Calculated properties

Ta4Co4Si7 (I4/mmm) by DFT (r2SCAN) → average Bader volume per Ta atom 13.9 Å³, average Bader volume per Co atom 11.6 Å³, average Bader volume per Si atom 12.8 Å³
Ga<sub>2</sub>Rh<sub>4</sub>MnV (P4/mmm, #123) by DFT (r2SCAN) → V 3d PDOS at E<sub>F</sub> (states/eV/V atom) 1.45, Mn 3d PDOS at E<sub>F</sub> (states/eV/Mn atom) 0.093, Rh 4d PDOS at E<sub>F</sub> (states/eV/Rh atom) 0.26, Ga 4s PDOS at E<sub>F</sub> (states/eV/Ga atom) 0.013, Ga 4p PDOS at E<sub>F</sub> (states/eV/Ga atom) 0.086